Calculated properties

crystal & space group & system & method & remark & result \\
\hline
InN:Si (P63mc, [Si] = 2.0×10²¹ cm⁻³, 6.25% of In sites) & - & neutral dopants on a regular lattice, r2SCAN cell of the dopant-free crystal, SOC off & HSE06 on r²SCAN geometries & not checked against measurements & Fermi level above the conduction band edge (undoped host with as many electrons in jellium) 2.175 eV \\
wurtzite GaN & P63mc & Ge on Ga's site next to interstitial N, net spin 2 μB at charge +2 and 1 μB at charge +1 & HSE06 & the pair isn't bound at some charges; such energies were too low in their lab check & vertical emission energy if radiative (electron capture at charge +2) 1.20 eV; vertical photoionization energy (electron release from charge +1) 2.86 eV; vertical emission energy if radiative (hole capture at charge +1) 0.35 eV; vertical photoionization energy (hole release from charge +2) 2.02 eV \\
LiF(100) surface & - & ligand transfer F* + PCl3 → Cl* + PFCl2, which hands Cl to a top Li atom (originally bonded to 5 F), 1.18 nm² supercell & r²SCAN+rVV10 & - & zero-point correction to the adsorption energy before reaction 0 eV \\
thermal TiBr4/SiH2Cl2 ALD of TiSi2 on C54-TiSi2(131) with Si/Ti termination (a < b < c setting) & - & doses: 10 Pa for 2 s then 100 Pa for 10 s, with 5 s purges & a mean-field microkinetic model on RPBE//rev-vdW-DF2 (worse than guessing on published processes) & this model missed its lab check; some by-products' volatility is assumed; saturation is unsure, as dense layers rebuild the surface; no growth of TiSi2; that may be false, as this functional puts deposition too far uphill & net Si growth per cycle (100 °C) 0.00 atoms/nm²; net Ti growth per cycle (100 °C) 0.00 atoms/nm²; net Si growth per cycle (200 °C) 0.00 atoms/nm²; net Ti growth per cycle (200 °C) 0.00 atoms/nm² \\
gaseous AlMe2(OCH2CF3) & - & name: dimethyl(2,2,2-trifluoroethoxo)aluminium & G0W0@ωB97X-D3(BJ)//ωB97X-D3(BJ) & - & binding energy of occupied level 1 (counted from the highest, with levels of like energy grouped) 10.4 eV \\
Cl-covered Ge(111) & - & reaction GeCl2(g) + Cl* → GeCl3* (insertion in a surface bond) at a surface Ge atom, 1.25 nm² cell & transition-state theory on rev-vdW-DF2//r²SCAN+rVV10 & not checked against measurements & log10 of the rate of crossing the barrier in s⁻¹ (from the gas at 1 Torr, per free site, 300 °C) -5.8; log10 of the rate of crossing the barrier in s⁻¹ (from the gas at 1 Torr, per free site, 400 °C) -4.8; log10 of the rate of crossing the barrier in s⁻¹ (from the gas at 1 Torr, per free site, 500 °C) -4.1; log10 of the rate constant of crossing the barrier in s⁻¹ (from the adsorbed state, 300 °C) 3.2; log10 of the rate constant of crossing the barrier in s⁻¹ (from the adsorbed state, 400 °C) 4.4; log10 of the rate constant of crossing the barrier in s⁻¹ (from the adsorbed state, 500 °C) 5.3 \\
orthorhombic-phase (100) Hf0.5Zr0.5O2 on top of a-SiO2 & - & Zr atom (bonded to 1 H at 1.90 Å and 6 O at 2.16 to 2.30 Å; bonded to the added H; 1.3 Å into the orthorhombic Hf0.5Zr0.5O2 from the interface) at an O vacancy with added 2 H (charge -2; 0.1 Å into the amorphous SiO2 from the interface) in a stack & r²SCAN ΔSCF on HSE06 geometries & atoms' shifts narrowly missed their lab check; one small model of the interface; the alloy is an ordered stand-in & core-level Zr 3d binding-energy shift (relative to the same atom without the defect) -2.18 eV \\
AlN & - & Be at the Al position adjacent to S at the N position (BeAl–SN), charge +1, Cs symmetry, local vibrational mode: the only one & r2SCAN & may lie within the host's longitudinal optical band & harmonic wavenumber 951 cm-1 \\
amorphous Ga-Zn-O with Ga:Zn = 1:5 & - & O atom (bonded to 1 Ga and 2 Zn; 3.61 Å from the defect) at an O vacancy (charge 0; the missing O was bonded to 1 Ga and 3 Zn; nearest metals Ga at 1.4 Å, Zn at 1.7 Å, Zn at 2.0 Å, Zn at 2.3 Å and Zn at 3.4 Å) & LAK on r²SCAN geometries & such values missed their lab check; a learned potential made the glass & quadrupole coupling C_Q of ¹⁷O 4.70 MHz \\
freestanding (100)-oriented nonpolar Pbcn HfO2 thin film with a thickness of 6 cation layers & - & Miller indices referred to a 4.9 × 5.7 × 5.2 Å cell, under -3% biaxial strain, clean surfaces & r²SCAN+rVV10 & not checked against measurements; it may have no barrier to the lower form; only metastable & surface stress along the cell's 5.05 Å edge (positive if tensile) 4.65 N/m; surface stress perpendicular to the cell's 5.05 Å edge (positive if tensile) 11.37 N/m; magnitude of the shear surface stress along the cell's 5.05 Å edge 2.92 N/m \\
gaseous AcOMe & - & name: methyl acetate & binary-encounter-Bethe (BEB) theory on G0W0 levels//ωB97X-D3(BJ) & not checked against measurements & electron energy at the peak of the ionization cross section 86 eV \\
cubic TiN & Fm-3m, cubic & close-packed ledge of type B (triangular microfacet) on the (111) surface, Ti-terminated,, single-layer height, without reconstruction & PBEsol & not checked against measurements; the unreconstructed terrace may be unstable against steps; not resolved from the numerical error & step-step repulsion coefficient A (in an energy per length of A/w² for terraces of width w) 1102 meV Å \\
amorphous 1:3:6 indium-gallium-zinc oxide & - & O atom (bonded to 1 In, 1 Ga and 1 Zn at 1.77 to 2.18 Å), defect-free, melt-quenched sample 6 & HSE06 on r²SCAN geometries & such values missed their lab check; a learned potential made the glass & quadrupole coupling C_Q of ¹⁷O 5.00 MHz \\
gaseous C2F5CH2OH & - & name: 2,2,3,3,3-pentafluoro-1-propanol & binary-encounter-Bethe (BEB) theory on G0W0 levels//ωB97X-D3(BJ) & not checked against measurements & total electron-impact ionization cross section at 12 eV 0.00684 Å²; total electron-impact ionization cross section at 15 eV 0.271 Å²; total electron-impact ionization cross section at 20 eV 1.78 Å²; total electron-impact ionization cross section at 30 eV 5.68 Å²; total electron-impact ionization cross section at 50 eV 10.2 Å²; total electron-impact ionization cross section at 70 eV 12.1 Å² \\
adsorbate-free Pt(111) & - & Ti atom (in Cl3Ti; bonded to 3 Cl, and to 3 Pt of the surface) of the adsorbed product of the step TiCl4 → TiCl3* + Cl*, coverage 0.94 × 10¹⁴ cm⁻² & PBEsol ΔSCF on r²SCAN+rVV10 geometries & its lab check passed, but had no case like this; the program warned about the relaxation's electronic state; its calibration, in a metal, may not carry over; the product may have lower forms; less sure for a transition metal in a compound & core-level Ti 2p3/2 binding energy (from the Fermi level, calibrated to one measured line) 455.34 eV \\
initial complex formed between In(CH3)Cl2 and HCl in the gas phase before protolytic cleavage to InCl3 and CH4 & - & spin singlet & PW6B95-D3(BJ)//ωB97X-D3(BJ) & not checked against measurements & enthalpy at 298 K relative to the separated reactants -25.5 kJ/mol \\
cubic NiSi2 & Fm-3m, cubic & K at the Ni position (KNi), chemical potentials bounded by the elemental phases or spontaneous vacancy formation, competing compounds not considered & optB86b-vdW on r²SCAN geometries & not checked against measurements & solution energy (Ni-rich, K from bulk K) 7.64 eV; solution energy (Si-rich, K from bulk K) 6.66 eV \\
atomic N adsorbed on α-quartz SiO2(0001) with 9.7 F per nm² & - & coverage of 0.70 × 10¹⁴ cm⁻² & HSE06-D3//r²SCAN+rVV10 & not checked against measurements; at best metastable, as a reacted form is lower in r2SCAN+rVV10 & adsorption energy (negative if bound) -0.06 eV; adsorption energy (against half a free N2 molecule) 4.84 eV \\
phosphorus vacancy near the interface of HfO2 with the In-terminated (001) surface of InP & - & 2.0 Å into the InP from interface 2, the lower cation-terminated (001) face of InP against HfO2, at a site bonded to 4 In & HSE06 & one site in one model; one charge is only metastable; the defect moves or rebonds away from this site; includes a wider rearrangement of the stack; not converged with the cell's size; this method missed its lab check & transition level above valence band of InP (-1/-3) 1.70 eV; transition level below conduction band of InP (-1/-3) -0.37 eV; transition level above valence band of amorphous HfO2 (-1/-3) 3.23 eV; transition level below conduction band of amorphous HfO2 (-1/-3) 2.33 eV; transition level above valence band of InP (-3/-4) 2.24 eV; transition level below conduction band of InP (-3/-4) -0.91 eV \\
alpha-Al2O3 & R-3c & Ge on Al's site next to Mg on Al's site, charge -1, spin 1/2, about C3 symmetry, nucleus: Al with 6 O at 1.83 to 1.99 Å, 2.83 Å from the atom with the most spin, mean of 3 alike & r²SCAN on HSE06 geometries & this charge is never the stable one & quadrupole coupling eQVzz/h of ²⁷Al 2.90 MHz; net spin on the atom (in its Voronoi cell) -0.001 electrons \\
cubic Ir & Fm-3m, cubic & Cu_Ir–O_Ir pair (with O off-center), supercell size: 108 sites & r2SCAN & not checked against measurements; may include binding to the vacancy beside O; only an order of magnitude, with no vibrational entropy & log10 of the equilibrium pairing constant (the pairs' concentration over the product of the lone atoms', all per host atom, in dilute solution at 100 °C) 3.6; log10 of the equilibrium pairing constant (the pairs' concentration over the product of the lone atoms', all per host atom, in dilute solution at 400 °C) 2.3 \\
gas-phase dissociative electron attachment e⁻ + BF3(PMe3) → BF2(PMe3)⁻ (as loosely held pieces) + F & - & - & CCSD(T)//ωB97X-D3(BJ) & not checked against measurements & thermochemical threshold energy at 0 K 6.46 eV \\
near-interface V_Si in the Si(001)/SiO2 system, interface model 3 & - & 7.6 Å on the Si side of interface 1, site bonded to 4 Si atoms & HSE06 & one site in one model; this method missed its lab check & vertical level above valence band of Si (charge 0 to -1) 1.02 eV; relaxation energy after the vertical transition (charge 0 to -1) 0.35 eV; vertical level above valence band of Si (charge -1 to 0) 0.35 eV; relaxation energy after the vertical transition (charge -1 to 0) 0.31 eV; mass-weighted displacement ΔQ between the charge states (0/-1) 7.1 amu^½ Å \\
BN & F-43m & interstitial H next to interstitial H, charge +1, spin 1/2, about C3v symmetry & PBEsol on HSE06 geometries & this charge is never the stable one & net spin on all the B atoms 0.28 electrons; net spin on all the H atoms 0.32 electrons; net spin on all the N atoms 0.40 electrons \\
diamond (C) & - & Mg substitutional adjacent to the C self-interstitial (Mg_C–C_i), ground-state structure at each charge state q & r2SCAN & - & relaxation volume (charge -2, Fermi level at the valence band top) 20.1 Å³; relaxation volume (charge -2, Fermi level at the conduction band bottom) 18.4 Å³; slope of the formation energy with tensile biaxial strain in the (001) plane (charge -2, Fermi level at the valence band top, minimum over orientations) -1243 meV/%; slope of the formation energy with tensile biaxial strain in the (001) plane (charge -2, Fermi level at the valence band top, maximum over orientations) -539 meV/%; slope of the formation energy with tensile strain under uniaxial stress along [110] (charge -2, Fermi level at the valence band top, minimum over orientations) -669 meV/%; slope of the formation energy with tensile strain under uniaxial stress along [110] (charge -2, Fermi level at the valence band top, maximum over orientations) -212 meV/% \\
cubic Y2O3 & - & Ge at the Y position adjacent to the O self-interstitial (Ge_Y–O_i), charge +1, C1 symmetry, atom: the defect's O, with 1 O, 1 Ge and 2 Y as neighbours & r2SCAN & - & single-atom (Einstein) wavenumber (stiffest axis, with all other atoms held) 660 cm-1; single-atom (Einstein) wavenumber (middle axis, with all other atoms held) 474 cm-1; single-atom (Einstein) wavenumber (softest axis, with all other atoms held) 238 cm-1 \\
Si-H bond scission in Si(SiH3)F2-H by HF plus H3O⁺ in aqueous solution (model of silicon) & - & 3 more waters included explicitly, 1 mol dm⁻³ etchant with its components already associated, proceeds associatively & PBE0-D3(BJ)/SMD//B3LYP-D4 & this method missed its lab check; in ωB97M-V/SMD it lies below a neighboring minimum, so is no barrier from that side & Gibbs energy of the first transition state relative to the separated reactants (Si-F forms and H transfer, 25 °C) 38.1 kJ/mol \\
hydroxylated (0001) slab of wurtzite ZnO (bridging OH: 5.6 nm⁻²) & - & Cl atom (bonded to 2 Zn of the surface; accepting an H bond from O) of reacted HCl (split into Cl (on Zn) and H (on O)), coverage 0.92 × 10¹⁴ cm⁻² & r²SCAN ΔSCF on r²SCAN+rVV10 geometries & not checked against measurements; the slab has an unscreened polarization field; other products may be lower & core-level Cl 2p3/2 binding-energy shift (relative to Cl bonded to H in gaseous HCl) -5.50 eV; initial-state part of the Cl 2p3/2 shift (relative to Cl bonded to H in gaseous HCl) -2.58 eV; final-state (screening) part of the Cl 2p3/2 shift (relative to Cl bonded to H in gaseous HCl) -2.92 eV \\
CH3CH(CH3)OH* → CH3CH(CH2)OH* + H* on acac-precovered Mo(110) (2.3 acac/nm²) & - & 1.75 nm² cell, acac: acetylacetonate & r²SCAN+rVV10//rev-vdW-DF2 & the same calculation in rev-vdW-DF2 missed its lab check on clean surfaces' barriers; the layer has a lower arrangement that the search missed; any barrier to entering the layer is left out & energy of the transition state relative to the gas-phase reactant -0.05 eV \\
β-Si3N4(0001) with 6.0 NH2 and 6.0 NH per nm² & - & reaction N-H* + N-Ta(NMe2)4* → (N)2Ta(NMe2)3* + HNMe2 (later ligand exchange; following N-H* + Ta(NMe2)5 → N-Ta(NMe2)4* + HNMe2; the grafted Ta is bonded to one NH of the surface), 1.50 nm² cell & r²SCAN+rVV10 & - & highest occupied level of the slab (before the step, relative to vacuum) -4.37 eV; lowest unoccupied level of the slab (before the step, relative to vacuum) -0.96 eV; change in the cell's outward dipole (at the transition state, from the surface before the step) 0.08 e Å \\
polar orthorhombic (Pca21) ZrO2 with Sc on 3.12% of the cation sites and V on 3.12% of the cation sites & - & stress-free, one quasi-random Zr30ScVO64 cell, uniform polarization reversal through the tetragonal structure & LDA & not checked against measurements & energy of the reversed state relative to the start, with the dopants left in place -0.3 meV per formula unit; spontaneous polarization (half the charge switched along c) 52.8 μC/cm² \\
hydroxylated anatase TiO2(001), with 4.7 terminal OH per nm² & - & surface O atom (bonded to Ti, and to Ti of the adsorbate; 0.1 Å below the adsorbate-free surface's top heavy atom; one of 2 alike) beside the adsorbed product of the step O-H* + O-Ti(NEt2)3* → (O)2Ti(NEt2)2* + HNEt2 (earlier: Ti(NEt2)4 binds at O-H and loses NEt2 as HNEt2), coverage 0.78 per nm² & r²SCAN ΔSCF on r²SCAN+rVV10 geometries & its lab check passed, but had no case like this; the real surface's full reconstruction is left out; the product may have lower forms & core-level O 1s binding energy (from the vacuum level of the adsorbate-free surface, calibrated to one measured line) 535.69 eV; core-level O 1s binding-energy shift (relative to the substrate's own line) 0.04 eV; initial-state part of the O 1s shift (relative to the substrate's own line) -0.20 eV; final-state (screening) part of the O 1s shift (relative to the substrate's own line) 0.24 eV \\